compound, space group, system, functional, remark, result
gas-phase reaction ZnCl(acac) → Zn(acac) + Cl, -, acac: acetylacetonato, ωB97M(2)//PBE0-D3(BJ), -, DH_298 (bond dissociation enthalpy) 445.1 kJ/mol
non-crystalline InGaZnO4 formed by cooling at 3 kelvin per picosecond, -, "O atom (bonded to 2 In and 1 Zn; 2.00 Å from the defect) at interstitial H (charge -1; as a hydroxyl; nearest metals Ga at 2.4 Å, In at 2.4 Å, Zn at 2.4 Å, In at 2.7 Å and Ga at 3.4 Å)", HSE06 on r2SCAN geometries, "such values missed their lab check; a learned potential made the glass; metals trap two of the electrons, and in HSE06 such forms are almost never as stable as charge +1; includes a lasting rearrangement of the glass", C_Q (e²qQ/h) of ¹⁷O 5.70 MHz
beta-Si3N4, -, "point defect Pt_i, net spin 1 μB at charge +1 and 0 μB at charge 0", HSE06, "other motions may carry the capture; the carrier changes its orbital on the way; one vibration describes it poorly; such barriers missed their lab check, and real ones can be far lower", "nonradiative electron capture barrier in the Marcus approximation, charge state +1 before capture 1.43 eV"
SrMgIn3, "I-4m2, no. 119", r2SCAN structure, r2SCAN, -, "(ρ₀λ)_a, constant mean free path 20.8 ×10⁻¹⁶ Ω m²; c-axis ρ₀λ figure of merit in the constant-mean-free-path approximation 45.3 ×10⁻¹⁶ Ω m²; constant-mean-free-path ρλ (harmonic mean over the three principal axes) 25.4 ×10⁻¹⁶ Ω m²"
gaseous BH3(NCMe), -, name: (acetonitrile)trihydridoboron, ωB97M-V without VV10//ωB97X-D3(BJ), not checked against measurements, electronic contribution to the mean static polarizability 7.85 Å³
c-Si, -, "(C_i + C_i) complex, charge -1, C2h symmetry, atom: the defect's C with the shorter distance to its nearest Si, with 3 Si as neighbours", r2SCAN, -, Einstein frequency along the stiffest axis (all other atoms fixed) 1052 cm-1; Einstein-oscillator wavenumber ν̃_E for one atom vibrating along its second-stiffest axis in an otherwise rigid lattice 670 cm-1; Einstein-oscillator wavenumber ν̃_E for one atom vibrating along its axis of smallest force constant in an otherwise rigid lattice 232 cm-1
4H-SiC, -, "point defect Ca_Si, in its lowest form at each charge", HSE06, the spin is unsure; not checked against measurements, lowest eigenvalue of the elastic dipole tensor in charge state 0 (positive for lattice expansion) 16.4 eV; intermediate eigenvalue of the elastic dipole tensor in charge state 0 (positive for lattice expansion) 20.9 eV; largest eigenvalue of the defect force-dipole tensor at charge 0 (positive when the defect expands the lattice) 21.0 eV
Au, "Fm-3m, no. 225", "free-standing (111) slab, 4.05 nm thick,, 17 atomic layers, 300 K, current along [10-1], by projection on atomic spheres", r2SCAN, -, relative contribution of atomic layer 1 from the top to the ballistic conductance 6.3 %; relative contribution of atomic layer 2 from the top to the ballistic conductance 5.8 %; relative contribution of atomic layer 3 from the top to the ballistic conductance 5.8 %; relative contribution of atomic layer 4 from the top to the ballistic conductance 5.8 %; relative contribution of atomic layer 5 from the top to the ballistic conductance 5.8 %; relative contribution of atomic layer 6 from the top to the ballistic conductance 5.8 %